First-principles data

* CdBaAs2O7 (space group P-1): r²SCAN (remark: doubtful: it includes the strain energy of another functional's geometry) formation energy from the elements -1.88 eV/atom
* SnSiO4 (space group Cmmm), (010) surface, 6.4 Å film: GGA-PBEsol ionisation energy 7.57 eV